First-principles data

HfZrN2 (space group P4/mmm) by PET-OMat-S (machine-learned potential) => bulk modulus B0 247 GPa